AlGaCdSTeSe2 (#1) by DFT-LDA (remark: doubtful: it includes the strain energy of another functional's geometry) => E_mix (ref. CdGaAlSSe3 and CdGaAlSTe3, both P1) 7.389 meV/atom